Calculated properties

According to rev-vdW-DF2//r²SCAN+rVV10, the reaction CBr4(g) → CBr3* + Br* (dissociative adsorption; CBr3 goes to the In atom and Br to the P atom) at the two atoms of one dimer (bare In and bare P) on clean InP(001) with the (2×4) mixed-dimer reconstruction (in-plane supercell area 2.77 nm²) (remark: not checked against measurements) has a reactant adsorption energy (negative if bound) of -0.67 eV, an E(product) − E(separated reactants) of -1.21 eV and a reaction energy for the lowest-energy site found, from separated reactants to product of -2.48 eV.
According to transition-state theory on rev-vdW-DF2//r²SCAN+rVV10, the reaction O-H* + Hf(NMe2)4 → O-Hf(NMe2)3* + HNMe2 (Hf(NMe2)4 = tetrakis(dimethylamido)hafnium) at a full inhibitor layer of butanethiol (bound by BuSH + OH* → C4H9S* + H2O; 2.7 per nm²) on a-TiO2 (4.1 OH/nm²) (10 Pa gas pressure, 1.46 nm² cell) (remark: not checked against measurements; a lower path may exist; a surface atom is drawn up, over an unknown barrier; from a constrained structure, not a true saddle; one patch of a glass that a learned potential made; the top may be a constrained point on the way into the layer; with estimated vibrations) has a log10 of the net turnover frequency in s⁻¹ at 150 °C, neglecting competing reactions of -1.1, a log10 of the net turnover frequency in s⁻¹ at 250 °C, neglecting competing reactions of -2.0 and a log10 of the net turnover frequency in s⁻¹ at 350 °C, neglecting competing reactions of -2.6.